compound	system	theory	remark	result
SiH3SiH2 adsorbate on a tetragonal WSi2(112) slab with Si termination and a pre-existing Si adlayer of 14.5 atoms/nm²	periodic surface cell of 1.24 square nanometres	RPBE//rev-vdW-DF2	the same calculation in rev-vdW-DF2 missed its lab check on clean surfaces; an adsorbed state may be short-lived; the search may have missed a lower arrangement of the layer	formation energy (against SiH4(g) and H2(g)) -0.29 eV; change in adsorption energy from the clean surface (positive if weaker) 0.12 eV
CH3CH(CH3)NH adsorbed on Al-terminated NiAl(100)	-	rev-vdW-DF2	this method missed its lab check	formation energy (against CH4(g), NH3(g) and H2(g)) 0.12 eV
CH2CHCH2-precovered Ru(0001) (2.9 CH2CHCH2 per nm²) with adsorbed NH2NH	periodic surface cell of 1.02 square nanometres	optB88-vdW//rev-vdW-DF2	the same calculation in rev-vdW-DF2 missed its lab check on clean surfaces	formation energy (against NH3(g) and H2(g)) 0.46 eV; change in adsorption energy from the clean surface (positive if weaker) 0.38 eV
In on Al's site near the interface of Al2O3 on As-terminated In0.5Ga0.5As(001)	0.4 Å into the amorphous Al2O3 from interface 1, the upper As-terminated (001) face of In0.5Ga0.5As against Al2O3, at a site bonded to 4 O, Fermi level at the VBM of In0.5Ga0.5As, against tetragonal In and fcc Al	HISS	one site in one model; includes a wider rearrangement of the stack; not converged with the cell's size; a hybrid's energy for a metal is a doubtful reference; not checked against measurements	formation energy (charge -1) 4.72 eV; formation energy (charge -2) 4.95 eV
V_N near the Al0.5Ga0.5N/GaN(0001) interface, with the Al0.5Ga0.5N pseudomorphic	3.5 Å into the Al0.5Ga0.5N from interface 1, the Ga face, (0001), of GaN against Al0.5Ga0.5N, at a site bonded to 2 Al + 2 Ga, Fermi level at the VBM of GaN, against N2 molecules	HISS	one site in one model; not checked against measurements	formation energy (charge +3) -0.45 eV; formation energy (charge +2) 0.71 eV; formation energy (charge +1) 1.71 eV; formation energy (charge 0) 5.54 eV; formation energy (charge -1) 9.67 eV
interstitial H near the interface of HfO2/SiO2 on Si(001)	1.3 Å into the amorphous SiO2 from interface 1, the upper (001) face of Si against SiO2, bonded to 1 Si at charge +1, bonded to 1 Si at charge -1, Fermi level at the VBM of Si, against H2 molecules	hybrid DFT (HSE06)	one site in one model; its rebonding leaves an atom further out short of a bond; not converged with the cell's size; not checked against measurements	formation energy (charge +1) 0.86 eV
In on Hf's site near the interface of amorphous HfO2 on amorphous InGaZn4O7	0.6 Å into the amorphous HfO2 from interface 2, at a site bonded to 7 O, Fermi level at the VBM of amorphous InGaZn4O7, against tetragonal In and hcp Hf	HISS	one site in one model; not converged with the cell's size; a hybrid's energy for a metal is a doubtful reference; not checked against measurements	formation energy (charge +1) 5.92 eV; formation energy (charge 0) 8.50 eV; formation energy (charge -1) 9.83 eV
P adatom on Al/Ru-terminated RuAl(110)	-	r2SCAN+rVV10//rev-vdW-DF2	the same calculation in rev-vdW-DF2 missed its lab check; the slab's lower magnetic state isn't used	formation energy (against PH3(g) and H2(g)) -2.21 eV
Pt(CH2CCH2) adsorbed on Pt(111)	-	r2SCAN+rVV10//rev-vdW-DF2	the same calculation in rev-vdW-DF2 missed its lab check	formation energy (against Pt(s), CH4(g) and H2(g)) 3.32 eV
CH2CHCCH2 adsorbed on the Mo(110) surface precovered with 8.0 × 10^14 O atoms/cm²	periodic surface cell of 1.12 square nanometres	rev-vdW-DF2	this method missed its lab check on clean surfaces; the layer rearranges into a higher form than its reference, and a lower one may exist	formation energy (against CH4(g) and H2(g)) 3.01 eV; change in adsorption energy from the clean surface (positive if weaker) 0.99 eV
O interstitial near the amorphous ZrO2/amorphous SiO2 interface	0.4 Å into the amorphous ZrO2 from interface 1, bonded to 1 O + 1 Zr at charge +2, bonded to 1 Si + 1 Zr at charge -2, Fermi level at the VBM of amorphous ZrO2, against O2 molecules	hybrid DFT (HSE06)	one site in one model; includes a wider rearrangement of the stack; not converged with the cell's size; not checked against measurements	formation energy (charge +2) -0.45 eV; formation energy (charge +1) 0.09 eV; formation energy (charge 0) 1.41 eV; formation energy (charge -1) 2.98 eV; formation energy (charge -2) 4.10 eV
CH2CH2I adsorbed on Ir(111) precovered with 1.9 (EtCp) per nm²	1.61 nm² cell	rev-vdW-DF2	this method missed its lab check on clean surfaces	formation energy (against CH4(g), HI(g) and H2(g)) 0.69 eV
SiH3 on the Ni-precovered (7.8 atoms nm⁻²), Ni/Si-terminated NiSi(111) surface	periodic surface cell of 1.16 square nanometres	r2SCAN+rVV10//rev-vdW-DF2	the same calculation in rev-vdW-DF2 missed its lab check on clean surfaces; an adsorbed state may be short-lived	formation energy (against SiH4(g) and H2(g)) -1.89 eV; change in adsorption energy from the clean surface (positive if weaker) -0.92 eV
CH2 adsorbed on Si-terminated MnP-type RhSi(011) (axes b < a < c) precovered with 8.8 CH3 per nm²	1.58 nm² cell	RPBE//rev-vdW-DF2	the same calculation in rev-vdW-DF2 missed its lab check on clean surfaces; the layer has a lower arrangement that the search missed; the search may have missed a lower arrangement of the layer	formation energy (against CH4(g) and H2(g)) 2.36 eV
O-vacancy defect near the interface between Al2SiO5 and GaN(0001)	3.3 Å into the amorphous Al2SiO5 from interface 1, the Ga face, (0001), of GaN against Al2SiO5, at a site bonded to 2 Al + 1 Si, Fermi level at the VBM of GaN, against O2 molecules	DFT (r2SCAN)	one site in one model; not checked against measurements	formation energy (charge +1) 5.18 eV; formation energy (charge 0) 6.45 eV
F at an interstitial site in amorphous In-Zn oxide (In:Zn = 2:1 at. ratio)	site where it relaxes to a fluoride ion in the -1 charge state, F coordinated to two Zn (1.91, 2.22 Å) and one In (2.37 Å), Fermi level at the CBM, referenced to ½F2	DD-PBE0	a learned potential made the glass; not checked against measurements; one site in one model; includes a lasting rearrangement of the glass	formation energy (charge -1) -3.25 eV